Computed values

At the DFT (PBE) level, TaNbPSbS₂ [Pm] (m/n superlattice, m = 2, n = 2) shows a mean interatomic distance between tantalum and its 5 nearest neighbouring atoms of 2.523 Å and a mean interatomic distance between niobium and its 5 nearest neighbouring atoms of 2.528 Å.